First-principles data

## Ga₂SrTe₄ (I422)
r2SCAN+rVV10 results
density: 5.36 g cm⁻³
ΔE vs. competing phases: 11 meV/atom
E_coh: 3.44 eV per atom

## Cs₂LiSb₂Y (P4₂/nmc)
r2SCAN results
density: 4.29 g cm⁻³
E_coh: 2.94 eV per atom

## HfMn₂O₆Zr (R3)
r2SCAN results
density: 6.56 g cm⁻³
ΔE vs. competing phases: 36 meV/atom
E_coh: 6.54 eV per atom

## CrKSe (P4/nmm)
r2SCAN results
density: 3.80 g cm⁻³
ΔE vs. competing phases: 182 meV/atom
E_coh: 3.04 eV per atom
density of states at the Fermi energy: 0.04 per eV per atom

## SrF (Pm-3m), no spin
PBE results
density: 3.78 g cm⁻³
E_coh: 3.27 eV per atom
density of states at the Fermi energy: 1.23 per eV per atom

## PPbS₃ (P2₁/c)
PBE results
density: 4.52 g cm⁻³
ΔE vs. competing phases: -30 meV/atom
E_coh: 3.56 eV per atom
observed: density 4.66 g/cm³ (monoclinic)

## LuPPd (Pnma)
r2SCAN results
density: 10.17 g cm⁻³
E_coh: 5.28 eV per atom
density of states at the Fermi energy: 0.03 per eV per atom

## ClI₂Zr (Pmm2)
r2SCAN+rVV10 results
density: 4.46 g cm⁻³
ΔE vs. competing phases: 19 meV/atom
E_coh: 3.98 eV per atom

## CuLaOS (P4/nmm)
PBE results
density: 6.08 g cm⁻³
ΔE vs. competing phases: -12 meV/atom
E_coh: 5.53 eV per atom
observed: density 6.14 g/cm³ (measured density)

## 2H-TaTe2 (P63/mmc)
r2SCAN+rVV10 results
density: 8.75 g cm⁻³
density of states at the Fermi energy: 0.46 per eV per atom
observed: TaTe2 (monoclinic, C2/m): density 9.4 g/cm³ (298 K)

## Fe₂RhSi (R3̄m)
r2SCAN results
density: 8.40 g cm⁻³
ΔE vs. competing phases: 64 meV/atom
E_coh: 5.26 eV per atom
density of states at the Fermi energy: 0.53 per eV per atom

## RbYV2O6 (P4/mmm)
r2SCAN+U results
density: 4.30 g cm⁻³
ΔE vs. competing phases: 19 meV/atom

## Cu₂Te₄TiZn (I4̄2m)
r2SCAN+rVV10 results
density: 5.75 g cm⁻³
ΔE vs. competing phases: 140 meV/atom
E_coh: 3.47 eV per atom

## AlBeIr₂ (P4/mmm)
r2SCAN results
density: 14.40 g cm⁻³
ΔE vs. competing phases: -7 meV/atom
E_coh: 6.26 eV per atom
density of states at the Fermi energy: 0.20 per eV per atom

## ScHfSi2 (Amm2)
r2SCAN results
density: 6.68 g cm⁻³
ΔE vs. competing phases: 16 meV/atom
E_coh: 5.78 eV per atom
density of states at the Fermi energy: 0.37 per eV per atom

## Br₆Cs₂Ta (Fm3̄m)
r2SCAN+rVV10 results
density: 5.05 g cm⁻³
ΔE vs. competing phases: -33 meV/atom
E_coh: 3.66 eV per atom